We ran PBEsol on rescaled r²SCAN geometries on a free-standing 3.11 nm thick (111) film of NiSi2 (Fm-3m) (30 atomic layers, both faces Si-terminated and cut 0.78 Å above the next Ni layer, 300 K, current along [1-21]) (remark: not checked against measurements) and found that its ballistic conductance per unit width is 19.4 G₀/nm, its ballistic conductance per unit area is 0.482 ×10¹⁵ S/m², its ballistic conductance per unit area relative to bulk is 0.792 and its ratio of electrical conductivity to that of the bulk for a common constant relaxation time is 0.660.

When an O atom (bonded to 1 In and 3 Zn; 3.28 Å from the defect) at an O vacancy holding one H (charge -1; as H on metal; the missing O was bonded to 1 In, 1 Ga and 1 Zn; nearest metals In at 2.0 Å, Zn at 2.1 Å, Ga at 2.6 Å, Ga at 3.2 Å and Zn at 3.5 Å) in amorphous In-Ga-Zn oxide (In:Ga:Zn = 1:2:1) is calculated with HSE06 on r²SCAN geometries (remark: such values missed their lab check; a learned potential made the glass; metals trap two of the electrons, and in HSE06 such forms are almost never as stable as charge +1; includes a lasting rearrangement of the glass), the ¹⁷O quadrupole coupling constant (C_Q) is -1.53 MHz.

We ran PBE0-D3(BJ) on gaseous Ca(NEt2)2 and found that its d_Ca-N (central atom-ligand bond) is 2.188 Å, its IAO atomic charge at the Ca center is 1.81 e and its QTAIM charge on the central Ca is 1.56 e.

When Ba-doped polar orthorhombic HfO₂ (Pca2₁) with Ba on 3.12% of cation sites and charge-compensating vacancies on 1.56% of O sites (clamped to the polar phase's (111) plane at -2% biaxial strain, in its own lowest orientation, one quasi-random Hf31BaO63 cell) is calculated with r²SCAN+rVV10 (remark: not checked against measurements), the energy referenced to the polar Pca21 film is 0.0 meV per formula unit.

When the etch step Cl2(g) → Cl (on a further Si) + Cl (on a further Si), with the surface's Si-Si and Si-Si and Si-H parted (the first reaction of Cl2 near the Si-Si back bond of (*Si)2SiCl2; once the site has reacted with 1 HCl) on Si(111), with one H on each top Si atom (1.15 nm² cell) is calculated with r²SCAN+rVV10, the Cl-Cl distance at the transition state, a bond that the reaction breaks is 2.44 Å and the lower bound for the TS imaginary mode (magnitude) is 356 cm⁻¹.

When LuAuIn (P-62m, #189) (r2SCAN structure) is calculated with DFT-PBEsol, the ρλ along the a axis at constant λ is 61.1 ×10⁻¹⁶ Ω m², the ρλ along the c axis at constant λ is 10.7 ×10⁻¹⁶ Ω m² and the ρλ product (constant mean free path, from the direction-averaged conductivity) is 23.8 ×10⁻¹⁶ Ω m².

We ran r²SCAN+rVV10 on the reaction B-C + H2 → B-H + H-C of one molecule with one B-C bond in amorphous SiBCN with 8% H (modelled as Si28B24N54C8H10) (at one 1.55 Å bond picked as typical, with the attacked B bonded to 2 N and 1 C, and the leaving C to 2 B and 2 Si at angles of 99°, 111° and 118° to the bond) (remark: the glass is a bond-switching model; other bonds change too; this glass's gap and easiest reactions may be those of defects) and found that its zero-point vibrational energy (ZPVE) correction to the saddle-point energy relative to the free molecule and the gas-free glass is 0.16 eV.

We ran harmonic transition-state theory on RPBE//rev-vdW-DF2 on the reaction Mo((CH3)3CN)2(C2H5)Cl* → Mo((CH3)3CN)2Cl* + C2H5* on Mo(110) (remark: a bond is so stretched that an adsorbate may be little more than its pieces; an earlier saddle may be higher) and found that its base-10 logarithm of the forward reaction rate constant in s⁻¹ at 200 °C is 9.6, its base-10 logarithm of the forward reaction rate constant in s⁻¹ at 300 °C is 10.1 and its base-10 logarithm of the forward reaction rate constant in s⁻¹ at 400 °C is 10.4.

When the reaction N-H* + HfCl4 → N-HfCl3* + HCl on θ-TaN(0001), with a full layer of NH in the places of the next N (0.89 nm² cell) is calculated with optB88-vdW//r²SCAN+rVV10 (remark: r2SCAN+rVV10 missed its lab check on barriers; its electronic state is in doubt), the activation energy from the adsorbed state is 0.47 eV and the apparent activation energy relative to the separated reactants is -0.80 eV.

When the reaction Ir(MeCp)(chd)* + O* → Ir(MeCp)* + cyclo[CH(O)CHCH2CH2CHCH]* on Ir(211) (chd: 1,3-cyclohexadiene) is calculated with harmonic transition-state theory on r²SCAN+rVV10//rev-vdW-DF2 (remark: the same calculation in rev-vdW-DF2 missed its lab check on barriers; a much lower path may exist; only an estimate, as no saddle converged), the log10 k_fwd (s⁻¹ per site, unit coverages) at 200 °C is -18.7, the log10 k_fwd (s⁻¹ per site, unit coverages) at 300 °C is -13.1, the log10 k_fwd (s⁻¹ per site, unit coverages) at 400 °C is -9.2 and the log10(k_rev/s⁻¹) at 300 °C, per site at unit coverages is -12.3.

We ran DFT-HSE06 on a near-interface Ge dangling bond with three Ge back-bonds at GeO₂/Ge(001) in model 2 (0.0 Å into the Ge from interface 2) (remark: one site in one model; this method failed its lab check on Si and SiC) and found that its Fermi energy relative to the Ge VBM at which charge states 0 and -1 are equally stable is 0.02 eV.

When an O atom (bonded to 1 Ga and 2 Zn; 2.97 Å from the defect) at an O vacancy (charge +2; the missing O was bonded to 2 In and 1 Zn; nearest metals In at 2.6 Å, In at 2.6 Å, Zn at 2.9 Å, Ga at 3.1 Å and In at 3.5 Å) in a-InGaZnO (In:Ga:Zn = 3:1:1) is calculated with HSE06 on r²SCAN geometries (remark: such values missed their lab check; a learned potential made the glass; includes a lasting rearrangement of the glass; the sign means little, as η is near 1), the ¹⁷O quadrupole coupling constant (C_Q) is -4.54 MHz.

When gaseous NbF3Cl2 (name: dichlorotrifluoroniobium) is calculated with ωB97M-V without VV10//ωB97X-D3(BJ), the dipole moment μ is 0.63 D.

We ran detailed balance with unit sticking on RPBE//rev-vdW-DF2 on AlClF₂ on Al/Ir-terminated IrAl(110) (remark: the same calculation in rev-vdW-DF2 missed its lab check on binding energies) and found that its common logarithm of the desorption rate coefficient k_des in s⁻¹ at 200 °C is 2.5, its common logarithm of the desorption rate coefficient k_des in s⁻¹ at 300 °C is 5.1 and its common logarithm of the desorption rate coefficient k_des in s⁻¹ at 400 °C is 6.8.

When an O atom (bonded to 2 In and 2 Zn at 1.98 to 2.47 Å) in a-InGaZnO (In:Ga:Zn = 5:1:6) (defect-free, quenched sample 1) is calculated with LAK on r²SCAN geometries (remark: such values missed their lab check; a learned potential made the glass; the sign means little, as η is near 1), the ¹⁷O quadrupole coupling constant (C_Q) is -2.22 MHz.

We ran PBEsol ΔSCF on r²SCAN+rVV10 geometries on a surface Hf atom (bonded to 7 O; 1.6 Å below the adsorbate-free surface's top heavy atom) beside intact adsorbed aniline on hydroxylated monoclinic HfO2(-111), with 2.3 terminal OH and 2.3 bridging OH per nm² (coverage 0.76 per nm²) (remark: its lab check passed, but had no case like this; less sure for a transition metal in a compound) and found that its ΔBE(Hf 4f7/2) vs. the substrate peak is 0.29 eV.